{"compound": "MoCdCsF₆", "space_group": "Imma", "method": "r2SCAN+U", "theoretical energy band gap [eV]": 3.27}